First-principles data

Task: estimate the r2SCAN+rVV10 result for a single Ag adatom on Cu(110) with both in-plane lattice constants reduced by 3%.
Answer: shortest adatom–Cu bond length at the global-minimum site 2.60 Å, adatom z coordinate at its ground-state site, with the clean surface's topmost atom at z = 0 1.46 Å, q_Bader at the most stable adsorption site -0.07 e and adatom spin moment magnitude (Hirshfeld) at the preferred adsorption site 0.00 Bohr magnetons